Simulation summary

r2SCAN+rVV10 run on TiMgAg2Se4 (I-4) finished: m_e* (DOS) = 1.9 m0, CB effective density of states at room temperature = 6.7e+19 cm⁻³, energy distance from the lowest conduction band to the next = 0.05 eV, effective mass of a hole (m*_h) = 1.2 m0, hole density-of-states effective mass = 2.7 m0, effective density of states in the valence band at room temperature = 1.1e+20 cm⁻³
r²SCAN run on YSrIO6 (P-31c) finished: m_e* (DOS) = 0.72 m0, CB effective density of states at room temperature = 1.5e+19 cm⁻³, energy distance from the lowest conduction band to the next = 0.36 eV, effective mass of a hole (m*_h) = 6.5 m0, hole density-of-states effective mass = 10 m0, effective density of states in the valence band at room temperature = 8.2e+20 cm⁻³
r2SCAN+rVV10 run on Er2CeCs3S6 (C2/m) finished: m_e* (DOS) = 1.2 m0, CB effective density of states at room temperature = 3.3e+19 cm⁻³, E(next same-spin CB) − E(lowest CB) = 0.25 eV, hole density-of-states effective mass = 22 m0, effective density of states in the valence band at room temperature = 2.5e+21 cm⁻³, valence-band separation E_v1 − E_v2 within the VBM spin channel = 1.95 eV
r²SCAN run on ScAuS2 (C2/c) finished: m_e* (DOS) = 1.0 m0, CB effective density of states at room temperature = 2.7e+19 cm⁻³, energy distance from the lowest conduction band to the next = 0.53 eV, effective mass of a hole (m*_h) = 0.70 m0, hole density-of-states effective mass = 1.2 m0, effective density of states in the valence band at room temperature = 3.4e+19 cm⁻³
r2SCAN+rVV10 run on C14H21NO2S (P1) finished: m_e* (DOS) = 4.7 m0, CB effective density of states at room temperature = 2.6e+20 cm⁻³, energy distance from the lowest conduction band to the next = 0.05 eV, effective mass of a hole (m*_h) = 23 m0, hole density-of-states effective mass = 13 m0, effective density of states in the valence band at room temperature = 1.1e+21 cm⁻³
r2SCAN+rVV10 run on PuBi2Na3Te6 (C2/m) finished: m_e* (DOS) = 9.7 m0, CB effective density of states at room temperature = 7.5e+20 cm⁻³, E(next same-spin CB) − E(lowest CB) = 0.00 eV, energy offset to the CBM of the other spin channel = 0.81 eV, effective mass of a hole (m*_h) = 9.3 m0, hole density-of-states effective mass = 4.6 m0
r2SCAN+U run on SrFe3O13P3 (P21/m) finished: m_e* (DOS) = 5.4 m0, CB effective density of states at room temperature = 3.1e+20 cm⁻³, E(next same-spin CB) − E(lowest CB) = 0.02 eV, energy offset to the CBM of the other spin channel = 0.65 eV, effective mass of a hole (m*_h) = 3.6 m0, hole density-of-states effective mass = 3.1 m0
r²SCAN run on BaAc2H8 (Immm) finished: m_e* (DOS) = 2.9 m0, CB effective density of states at room temperature = 1.2e+20 cm⁻³, energy distance from the lowest conduction band to the next = 1.75 eV, effective mass of a hole (m*_h) = 0.70 m0, hole density-of-states effective mass = 1.2 m0, effective density of states in the valence band at room temperature = 3.5e+19 cm⁻³